Computed values

crystal & space group & method & B0 [GPa] \\
\hline
monoclinic Pt3S4Te2 & C2/m & DFT (PBEsol) & 51 \\
monoclinic Cr4Fe & C2/m & MEAM (force field) & 190 \\
cubic Sb4SiS8 & F-43m & DFT (PBEsol) & 42 \\
W4Te5S3 & Cm & rVV10 & 44 \\